Calculated properties

With r2SCAN+SOC, we obtain for AgAuCuGa2 [Fmm2] (remark: doubtful: it includes the strain energy of another functional's geometry) a ΔE_mix vs. I4mm Ag2CuGa2 and I4mm Au2CuGa2 of -14.92 meV atom⁻¹. With r2SCAN+SOC, we obtain for Ag3AuCu2Ga4 [Amm2] (remark: doubtful: it includes the strain energy of another functional's geometry) a ΔE_mix vs. I4mm Ag2CuGa2 and I4mm Au2CuGa2 of -6.672 meV atom⁻¹.